DFT results

According to rev-vdW-DF2, BHF₂(a) → BF₂(a) + H(a) on the Mo(111) facet (remark: this method missed its lab check; no saddle was found on the path) has a barrier along the proposed path, relative to the adsorbed reactant of 0.12 eV and an E_max of the proposed path vs. gas-phase reactant of -1.06 eV.